| Formula | Space group | Case | Method | Remark | Result | observed |
|---|---|---|---|---|---|---|
| In5AlSb6 | P1 | Cd substituting for In (site 1 of 5), 1 in 10 | LAK | - | calculated widest gap near the Fermi level 0.279 eV; calculated gap between filled and empty levels 0.000 eV | - |
| cubic perovskite strontium metasilicate | - | neutral O interstitial, 40-atom cell, chemical potentials of the pure elements | WC | doubtful: it includes the strain energy of another functional's geometry | formation energy 3.06 eV | - |
| cadmium indium selenide (101) surface | I-42m | 5.2 Å thick | HSE06@PBE | - | calculated smallest direct gap 2.411 eV | bulk CdIn2Se4 (pseudocubic, P-42m): smallest direct gap = 1.72 eV (300 K, optical) |
| SnGeSi2O8 | C2 | Sb at the Ge position, 1 out of 4 | PBE0 | doubtful | calculated widest gap near the Fermi level 2.709 eV | - |